Formula	System	Theory	Remark	E_a from an Arrhenius fit of the defect diffusivity over 100–400 °C, charge state +1 [eV]
interstitial H in amorphous Sn-Zn oxide (Sn:Zn = 1:1)	mean over samples	r2SCAN + transition-state theory	a learned potential made the glass; the activation energy is too high, to judge by measurements on In-Ga-Zn oxides	1.12